Calculations on SrAg2Ge2 (I4/mmm) (r2SCAN lattice parameters and atomic positions) with r2SCAN+SOC + Boltzmann transport with a constant relaxation time (remark: the same calculation in r2SCAN missed its lab check on Hall coefficients for a constant mean free path; a component's sign depends on the scattering that is assumed) yield an ordinary weak-field Hall coefficient at 295 K (negative if electron-like) (field along a) of -0.813 ×10⁻¹⁰ m³/C, an ordinary weak-field Hall coefficient at 295 K (negative if electron-like) (field along c) of -0.779 ×10⁻¹⁰ m³/C and an ordinary weak-field Hall coefficient at 295 K (negative if electron-like) (averaged over directions) of -0.802 ×10⁻¹⁰ m³/C.
Calculations on A15 Nb3Ga (r2SCAN lattice parameters and atomic positions) with PBEsol + Boltzmann transport with a constant relaxation time (remark: the same calculation in r2SCAN missed its lab check on Hall coefficients for a constant mean free path; the lattice has imaginary phonons at 295 K in one or more functionals; the mean Hall coefficient's sign depends on the scattering that is assumed) yield an ordinary weak-field Hall coefficient at 295 K (negative if electron-like) of 0.386 ×10⁻¹⁰ m³/C.
Calculations on AuAl (P21/m) (r2SCAN cell and atomic positions, with c > a > b) with HSE06 + Boltzmann transport with a constant mean free path (remark: the same calculation in r2SCAN missed its lab check; a component's sign depends on the scattering that is assumed; so anisotropic that a polycrystal's value can lie far from the mean) yield an ordinary weak-field Hall coefficient at 295 K (negative if electron-like) (averaged over directions) of 0.562 ×10⁻¹⁰ m³/C.
Calculations on LiTi3S6 (P-3m1) (r2SCAN lattice parameters and atomic positions) with PBEsol + Boltzmann transport with a constant mean free path (remark: the same calculation in r2SCAN missed its lab check; without dispersion, so weakly bound layers or chains may lie too far apart; so anisotropic that a polycrystal's value can lie far from the mean; numerically unsure, as it hardly conducts in one direction) yield an ordinary weak-field Hall coefficient at 295 K (negative if electron-like) (field along a) of -7.81 ×10⁻¹⁰ m³/C, an ordinary weak-field Hall coefficient at 295 K (negative if electron-like) (field along c) of -8.59 ×10⁻¹⁰ m³/C and an ordinary weak-field Hall coefficient at 295 K (negative if electron-like) (averaged over directions) of -8.07 ×10⁻¹⁰ m³/C.